Calculated properties

Within r2SCAN, hexagonal In1 Mo3 Se3 (space group P63/m, #176) is found to have a net magnetic moment μ of 0.00 Bohr magnetons per atom.

Within r2SCAN, monoclinic F8 K2 Ni3 (space group C2/m, #12) (remark: the magnetic order is undecided) is found to have a largest atomic magnetic moment of 1.71 Bohr magnetons, a net magnetization of 0.36 T and an energy of the lowest non-ferromagnetic order relative to the ferromagnetic state of 0.0 meV per magnetic atom.

Within r²SCAN+DMFT at 600 K with a fixed double counting, rhombohedral Co1 Fe3 Ga1 (space group R-3m, #166) (double counting: fixed, bands: r2scan, kelvin: 600) is found to have a minimum of the magnetic-ion character at the VBM and at the CBM (DMFT, 0 if gapless or if the gap is set by a wide band) of 0.00 %.

The (102) surface of ZnBeGe2N4 (space group I-4) was studied in r2SCAN, where its surface energy γ equals 2.15 J/m2.

rhombohedral F6 Mn1 Sn1 (space group R-3, #148) (start: HSE06) was studied in DFT (HSE06), where its HSE06 starting-point band gap for G0W0 equals 4.05 eV.

Within r2SCAN, orthorhombic P1 Rh1 Se1 (space group Pbca, #61) is found to have an enthalpy of formation of -0.75 eV atom⁻¹.

Within r2SCAN, Li2MgSiSe4 (space group I-4) is found to have a shear modulus G of 16 GPa and an E of 42 GPa.

Within r2SCAN, Zn2Si2As3P (space group C2) is found to have a net magnetic moment μ of 0.00 Bohr magnetons per atom.